Simulation summary

* monoclinic ZrO2, W dopant on a Zr site, charge -1, spin 3/2, about C1 symmetry, nucleus: Zr with 7 O at 2.05 to 2.27 Å, 3.18 Å from the atom with the most spin: DD-PBE0 on HSE06 geometries (remark: not checked against measurements) ⁹¹Zr quadrupole coupling constant C_Q -20.3 MHz